Simulation summary

According to hybrid DFT (HSE06), a neutral Ge interstitial in SnGe7 (C2/m) (32-atom cell) has an electronic density of states near the Fermi level (within about 0.4 eV) of 0.081 states/eV per atom. At the DFT-PBEsol level, Ti incorporated on the Cr sublattice in HfWCr4 (#216) (on 1 of 16 sublattice sites) shows an electronic density of states near the Fermi level (within about 0.4 eV) of 0.923 states/eV per atom. According to DFT-PBEsol, Ti3MnFe2 (#123) has a formation energy of -0.42 eV per atom. According to DFT-PBEsol, a film, in (110) orientation, of Nb4W3Mo4 (film thickness ~9 Å, plane indexed on the ordered lattice, Cr replacing the outermost W atoms) has a calculated E_gap of 0.00 eV. According to hybrid DFT (HSE06), Hf3MnIr2 (P4/mmm) (remark: doubtful: it includes the strain energy of another functional's geometry) has a formation energy of -0.59 eV per atom. According to DFT-PBEsol, a neutral H vacancy in CeIrAlH2 (#194) (supercell of 30 atoms) has an average outward relaxation of the first-neighbor shell around the defect of -0.059 Å and a maximum host-atom displacement of 0.059 Å. At the r²SCAN+SOC level, a neutral Rh vacancy (5-fold site) in MgLa2Rh3Ge4 (#115) (relative to the pure elements, supercell of 30 atoms) (remark: doubtful: it includes the strain energy of another functional's geometry) shows an E_f of 1.74 eV. According to DFT-PBEsol, CaAu2Ge2 (Fmmm) has a unit cell dimension a of 6.241 Å, a b of 6.293 Å, a c-axis lattice parameter of 10.30 Å, a density ρ of 9.511 g/cm^3, a mean distance to the closest neighbouring atom of 2.684 Å and an average distance d_avg from Ge to the 5 nearest atoms of 2.566 Å. Measurements on CaAu2Ge2 (ThCr2Si2 type, I4/mmm) find a density of 9.58 g/cm³ (X-ray density, X-ray diffraction). At the HISS level, the trimanganese silicide (001) surface (#59) (4.2-Å-thick slab) (remark: doubtful: the cells may differ in a second way, such as a distortion that only some of them made, so their differences needn't come from the stated change) shows a work function Φ of 4.55 eV. According to r²SCAN+rVV10, the Ti4TaRu3Cu2 (11-20) surface (#160) (8.7-Å-thick slab) has a surface energy per unit area of 2.45 J m⁻². According to hybrid DFT (HSE06), the ordered Ta0.5Nb0.5C (101) surface (#141) (11.9-Å-thick slab) has a calculated E_gap of 0.00 eV. At the r²SCAN+rVV10 level, a neutral La vacancy in LaAlGeO5 (#15) (supercell of 32 atoms) shows a calculated largest Eg near the Fermi energy of 3.577 eV and a calculated energy of the lowest unoccupied state relative to the highest occupied state of 0.749 eV. According to PET-MAD-S 1.6 (machine-learned potential), a neutral Ag vacancy (site 1 of 2) in LiAg3I4 (#121) (relative to the pure elements, supercell of 32 atoms) has an E_f of 0.40 eV. According to hybrid DFT (HSE06), the Ta5Co (100) surface (#65) (9.1-Å-thick slab) (remark: doubtful: it includes the strain energy of another functional's geometry) has a surface energy per unit area of 2.44 J m⁻². According to hybrid DFT (HSE06), a neutral Cd vacancy (site 2 of 2) in Cd3S2Se (#71) (supercell of 30 atoms) has a calculated largest Eg near the Fermi energy of 1.080 eV and a calculated energy of the lowest unoccupied state relative to the highest occupied state of 0.000 eV. According to DFT (r2SCAN), Zn5HgSe4Te2 (#157) has a V/N of 25.7 Å³/atom. At the DFT-PBEsol level, the BaMgGa3 (100) surface (#119) (11.3-Å-thick slab) shows a work function Φ of 3.54 eV. According to PET-OMat-S (machine-learned potential), Pd incorporated on the vanadium sublattice in VIr3 (#221) (on 1 of 8 sublattice sites) has a substitutional energy of 2.56 eV. At the DFT (r2SCAN) level, the (010) surface of CuMnBiSe3 (P21/m) (7.9 Å film) (remark: not the ground state) shows a magnetic moment per atom of 0.83 Bohr magnetons per atom. According to SOGGA, Br incorporated on the Te sublattice in Ag2CdSiS3Te (#8) (on 1 of 4 sublattice sites) (remark: doubtful) has a net magnetic moment of the simulation cell (spin only) of 0.159 μB and a maximum site-projected spin moment of 0.029 μB. At the hybrid DFT (HSE06) level, the NiTi (100) surface (#11) (8.4-Å-thick slab) shows an electronic density of states near the Fermi level (within about 0.2 eV) of 0.457 states/eV per atom. At the r²SCAN+SOC level, a neutral S vacancy (site 6 of 6) in Li2In2SiS6 (#9) (relative to the pure elements, supercell of 44 atoms) (remark: doubtful: it includes the strain energy of another functional's geometry) shows an E_f of 2.49 eV. According to PET-OMat-S (machine-learned potential), Al incorporated on the Sn sublattice in a sheet of WSnS4 (on 1 of 6 sublattice sites) has a substitutional energy of -1.66 eV. According to DFT-PBEsol, V3Mo4 (#139) has a lowest ω_opt(Γ) (< 0 if imaginary) of 76.99 1/cm. According to rVV10, Zr substituting for Ti in 1T-TiTe2 (P-3m1) (1 in 9) has an electronic density of states near the Fermi level (within about 0.4 eV) of 0.562 states/eV per atom. At the hybrid DFT (HSE06) level, barium monoaluminate (#11) shows a density ρ of 5.073 g/cm^3, a mean distance to the closest neighbouring atom of 1.986 Å, a unit cell dimension a of 5.649 Å, a b of 3.904 Å, a c-axis lattice parameter of 7.713 Å and a conventional-cell β of 100.7 degrees. In the lab, BaAl2O4 (P63) shows a density of 3.99 g/cm³. According to r²SCAN+rVV10+SOC, TiSn3S2Se6 (#8) (remark: doubtful: it includes the strain energy of another functional's geometry) has a formation energy of -0.67 eV per atom. At the hybrid DFT (HSE06) level, a neutral O vacancy (next to 1 Ga) in Sr4RuGaO8 (#65) (supercell of 28 atoms) (remark: not the ground state; doubtful) shows a calculated largest Eg near the Fermi energy of 1.589 eV. At the DFT (r2SCAN) level, TiAlNb2C4 (#12) shows a formation energy of -0.54 eV per atom. According to DFT-PBEsol, Ti incorporated on the Sc sublattice in K3ScCl6 (#148) (on 1 of 4 sublattice sites) has a net magnetic moment of the simulation cell (spin only) of 1 μB and a maximum site-projected spin moment of 0.827 μB. At the DFT (r2SCAN) level, Ga substituting for Co in VCo3 (Pm-3m) (1 in 24) shows a unit cell dimension a of 3.490 Å, a ⟨dNN⟩ (dopant site, 12-fold coordination) of 2.515 Å and a change in cell volume per atom of 1.176 %. At the DFT (r2SCAN) level, Hf substituting for Y in SrY2Sn9 (P4/mmm) (1 in 4) shows a substitutional energy of 2.06 eV.